Within HSE06 hybrid DFT, Rb2Eu(CO3)2 (R-3m) is found to have a calculated band gap of 2.77 eV. Within HSE06 hybrid DFT, ReTe2 (P-1) is found to have a calculated band gap of 0.88 eV. Within HSE06 hybrid DFT, KCaF3 (Pnma) is found to have a calculated band gap of 8.96 eV. Experimentally, KCaF3 (Pnma) has a band gap of 10.86 eV. Rb2SeI2Cl4 (I4/m, no. 87) was studied in HSE06 hybrid DFT, where its calculated band gap equals 2.00 eV.